Within a mean-field microkinetic model on rev-vdW-DF2 (worse than guessing on published processes), the thermal Ir ALD process (precursor: Ir(CH2CHCHCH2)(C5H5), reactant: CH3OH, substrate: Ir(211)) (doses: 10 Pa for 2 s then 100 Pa for 10 s, with 5 s purges) (remark: this model missed its lab check; every site acts as a step edge in the model; the precursor already loosens a ligand as it lands; the model has no sink for the precursor's carbon, so any that stays limits growth; no growth of Ir, with solid C favoured; that may be false, as this functional puts deposition too far uphill) is found to have a net Ir GPC at 200 °C of 0.00 atoms/nm², a net Ir GPC at 300 °C of 0.00 atoms/nm² and a net Ir GPC at 400 °C of 0.00 atoms/nm².